First-principles data

## amorphous InGaZnO4 (cooled at 3 K/ps), Zn atom (bonded to 4 O; 3.35 Å from the defect) at an O vacancy holding one H (charge +1; as H on metal; the missing O was bonded to 2 In and 1 Zn; nearest metals Zn at 2.1 Å, In at 2.1 Å, In at 2.1 Å, Ga at 3.0 Å and Zn at 3.5 Å)
DFT (r2SCAN) results
remark: such values missed their lab check; a learned potential made the glass
quadrupole coupling C_Q of ⁶⁷Zn: -22.9 MHz
field-gradient asymmetry η: 0.79